Compound  Symmetry  Case  Method  Highest power factor over relaxation time (300 K) [×10¹⁰ W/(m K² s)]  Highest power factor over relaxation time (600 K) [×10¹⁰ W/(m K² s)]  Highest power factor over relaxation time (900 K) [×10¹⁰ W/(m K² s)]
calcium zinc oxide Ca<sub>2</sub>ZnO<sub>3</sub>  Immm  conduction electrons  r²SCAN with spin–orbit coupling  2.5  7.0  13